First-principles data

amorphous SiO2 with 4.1 OH per nm², reaction Ru(acac)2(CO)2 → Ru(acac)2(CO)* + CO (Ru(acac)2(CO)2 = bis(acetylacetonato)dicarbonylruthenium), 1.45 nm² cell, gas at 10 Pa
functional: transition-state theory on HSE06-D3(BJ)//r2SCAN+rVV10
remark: r2SCAN+rVV10 missed its lab check on sticking probabilities; one patch of a glass that a learned potential made; the slab has a lower form; with estimated vibrations
log10 of the rate constant from the adsorbed state in s⁻¹ at 250 °C: -5.3

bare Mo(110), reaction [C4H7O]* + Ru(tmm)(CO)3 → [C4H7O]Ru(tmm)(CO)2* + CO (Ru(tmm)(CO)3 = tricarbonyl(trimethylenemethane)ruthenium) at a full inhibitor layer of butanal (bound by butanal → C4H7O* + ½ H2; 5.9 per nm²), 1.54 nm² cell, gas at 10 Pa
functional: transition-state theory on optB88-vdW//r2SCAN+rVV10
remark: not checked against measurements; a structure isn't fully relaxed; from a constrained structure, not a true saddle; with estimated vibrations
log10 of the rate constant from the adsorbed state in s⁻¹ at 250 °C: -34.9

reaction Ti(N(CH3)2)2(NH2)Cl2* → Ti(N(CH3)2)2(HCl)(NH)Cl* on N/Ti-terminated TiN(100)
functional: rev-vdW-DF2
remark: this method missed its lab check; only an estimate, as no saddle converged
activation energy from the adsorbed reactant: 1.50 eV

H-terminated 4H-SiC(0001) (one H per surface Si atom), reaction Si-H* + Ru(EtCp)2 → Si-Ru(EtCp)* + EtCpH (Ru(EtCp)2 = bis(ethylcyclopentadienyl)ruthenium), A = 0.98 nm², P = 10 Pa
functional: transition-state theory on r2SCAN+rVV10
remark: this method missed its lab check on sticking probabilities; a lower path may exist; crowded by its periodic images; on the hexagonally stacked one of this polytype's two terraces; the saddle covers only part of the step; the saddle may be that of another motion
Arrhenius activation energy of the surface reaction starting from the adsorbed state at 250 °C: 3.39 eV
log10 of the frequency factor for reaction of the adsorbed molecule in s⁻¹ at 250 °C: 12.6
log10 of the rate constant from the adsorbed state in s⁻¹ at 250 °C: -20.0

Si(100)-(2×1), with one OH and one H on each dimer, and every OH on the same side of the row, recoil ejection of H from the surface, momentum imparted along the outward normal to the topmost atom, H, held to the surface by 1 H-O bond, 1.18 nm² surface cell at 0 K
functional: r²SCAN
remark: this method missed its lab check on differences between elements' cohesive energies
energy cost of removing a neutral hydrogen atom with all atomic positions fixed: 4.58 eV

BHF2(ads) → BF2(ads) + H(ads) on the Rh(111) surface
functional: RPBE//rev-vdW-DF2
remark: no saddle, as the path falls straight to the products; a reactant or product has no intact minimum
maximum energy along the proposed reaction path, relative to the gas-phase reactant: 0.10 eV

amorphous ternary oxide containing indium and zinc in a mole ratio of 1 to 1, interstitial H (charge -1)
functional: r²SCAN
remark: not checked against measurements; a learned potential made the glass; without the cell's charged background, about 0.2 eV higher per unit of positive charge; with the core hole its sign may differ; some sites may ionize in a larger cell; some sites include a lasting rearrangement of the glass; most sites probably have a lower form
O 1s core-level shift ΔE_B in the initial-state approximation, averaged over all O within 4 Å of the defect and referenced to those atoms without the defect (mean value for 16 sites): -0.08 eV
O 1s core-level shift ΔE_B in the initial-state approximation, averaged over all O within 4 Å of the defect and referenced to those atoms without the defect (lowest value among 16 sites): -0.20 eV
initial-state chemical shift of the O 1s binding energy (average for neighbouring O atoms up to 4 Å from the defect, relative to their own defect-free values, upper end of the range over 16 sites): 0.03 eV

amorphous mixed oxide of indium, gallium and zinc in the atomic proportions 1:2:1, O atom (bonded to 1 In and 2 Ga; 3.95 Å from the defect) at an O vacancy holding two H (charge +2; as one H on metal and a hydroxyl; the missing O was bonded to 2 In, 1 Ga and 1 Zn; nearest metals Zn at 2.0 Å, Ga at 2.1 Å, In at 2.5 Å, In at 2.9 Å and Ga at 3.2 Å)
functional: HSE06 on r2SCAN geometries
remark: such values missed their lab check; a learned potential made the glass
¹⁷O C_Q: 5.02 MHz

the gas-phase dissociation HOBr → OH + Br
functional: ωB97M-V//ωB97X-D3(BJ)
remark: not checked against measurements
bond strength (BDE, 0 K): 2.03 eV

clean tungsten (110) surface, reaction MoCl5 → MoCl4* + Cl* at a full inhibitor layer of 1,2-ethanedithiol (bound by ethanedithiol → C2H4* + 2 S* + H2; 2.0 per nm²), A = 1.48 nm², P = 10 Pa
functional: transition-state theory on r2SCAN+rVV10
remark: not checked against measurements; from a constrained structure, not a true saddle; the inhibitors move aside, over an unknown barrier; with estimated vibrations
log10 of net reaction events per site per second at 250 °C, disregarding competing reactions: 4.1
log10 of net reaction events per site per second at 400 °C, disregarding competing reactions: 4.1
log10 of net reaction events per site per second at 550 °C, disregarding competing reactions: 3.8

bare Cu2O(111), ordered monolayer of the carboxylic acid C12H24O3 (R-COOH → RCOO* + H*, R = 11-hydroxyundecyl, H* on a surface anion), 4.84 molecules per nm², 3 per cell
functional: r2SCAN+rVV10 on rev-vdW-DF2 geometries
remark: this kind of calculation missed its lab check; such changes were mostly too negative; a non-stoichiometric surface may be more stable; not every molecule is bonded to the surface; protons moved, so the layer isn't quite the equation's product; includes a rearrangement of the surface
ΔWF upon coating (vacuum-level offset, band bending not included): -1.06 eV

amorphous Si3N4 surface with 4.3 NH2 nm⁻² and 4.3 NH nm⁻², H2 adsorbed on a full inhibitor layer of acetic acid (bound by AcOH + NH2* → C2H3O2* + NH3; 4.3 per nm²), surface cell area 1.16 nm²
functional: optB88-vdW//r2SCAN+rVV10
remark: r2SCAN+rVV10 missed its lab check on layers' densities and losses; one patch of a glass that a learned potential made; the slab has a lower form
energy change on adsorption of the intact molecule (negative if bound): -0.13 eV